DFT results

Crystal	Space group	Method	Result
BiBaS$_2$F	Pmn2$_1$	r2SCAN+rVV10	volume 25.0 Å³/atom
SrGe$_4$	R$\bar{3}$m	r2SCAN+rVV10	density 5.19 g/cm³; energy above competing phases 31 meV/atom; cohesive energy 3.96 eV/atom
(001)-oriented MnCuRbSe$_2$ surface	I$\bar{4}$m2	DFT (r2SCAN)	ionization energy 1.71 eV
Hf2Ta5W6	R-3m	DFT (r2SCAN)	net moment 0.00 μB/atom